DFT results

With MACE-MPA-0 (machine-learned potential), we obtain for Se₂SnSr (P4/mmm, no. 123) a volume of 29.5 Å³ per atom.

With hybrid DFT (HSE06), we obtain for NiRuSi₃Ti (Pm, no. 6) a density of states within about 0.4 eV of the Fermi level of 0.316 states/eV per atom.

Calculations on LiNbRuSi (F4̄3m, no. 216) with r2SCANh yield a volume of 13.5 Å³ per atom.

Calculations on NbO₁₀Ta₃ (P1, no. 1) with DFT (r2SCAN) yield a calculated band gap of 3.40 eV.

With BEEF-vdW, we obtain for Cl₆KNaPu (Cm, no. 8) (+1% biaxial strain in the (001) plane) a largest spin moment on one atom of 4.329 μB.

Calculations on AgLiMoO₄ (I4̄, no. 82) with DFT (PBEsol) yield a mean electron mass of 0.91 electron masses.

Calculations on Ag₃Cu₄ (I4/mmm, no. 139) (-2% biaxial strain in the (001) plane) with DFT (PBEsol) yield a density of states within about 0.2 eV of the Fermi level of 0.289 states/eV per atom, an energy relative to the unstrained cell of 1.132 meV/atom and a mean in-plane stress, positive in tension of -0.750 GPa.

Calculations on O₃SbSr (C2/m, no. 12) with SevenNet-l3i5 (machine-learned potential) (remark: without LO-TO splitting) yield a top optical phonon of 579 cm⁻¹.

With SG4, we obtain for YRu2Cd3 (P6/mmm) (at 15 GPa) a density of states within about 0.2 eV of the Fermi level of 0.867 states/eV per atom.

Calculations on Co₃Mo₄Ni₃ (P3m1, no. 156) with DFT (PBEsol) yield a density of states within about 0.2 eV of the Fermi level of 1.088 states/eV per atom, a spin polarisation near the Fermi level of -32.65 % and a largest spin moment on one atom of 1.718 μB.

Calculations on Br₆HfLi₂ (P3̄1m, no. 162) with HSE06+D3(BJ) (remark: doubtful: it includes the strain energy of another functional's geometry) yield an energy of formation of -1.84 eV per atom.

Calculations on NiPdZn10 (Imm2) (+1.5% uniaxial strain along [010]) with MACE-MPA-0 (machine-learned potential) yield an energy relative to the unstrained cell of 0.938 meV/atom and a uniaxial stress, positive in tension of 1.402 GPa.